Computed values

α-cristobalite SiO2(101) with 4.9 single silanols per nm², etch step (*O)3ZrF + H2O(g) → (*O)2ZrF(OH)···*OH (H2O adding across the Zr-O back bond; Zr in place of the reacting Si atom), 1.63 nm² cell by r2SCAN+rVV10 -> vacuum-referenced highest occupied eigenvalue of the slab prior to the step -8.23 eV, lowest unoccupied level of the slab relative to the vacuum level before reaction -1.77 eV, Δμ_z per cell (TS − initial surface, z pointing out of the surface) 0.18 e Å
bare Si(100), with buckled dimers (p(2×2)), etch step ClF3(g) → ClF (near the surface, with no covalent bond to it) + 2 F (each on 1 Si) (ClF3 breaking its Cl-F bond), 1.18 nm² cell by r2SCAN+rVV10 (remark: its k-points omit Γ, so the gap may be too wide) -> vacuum-referenced highest occupied eigenvalue of the slab prior to the step -5.35 eV, lowest unoccupied level of the slab relative to the vacuum level before reaction -4.91 eV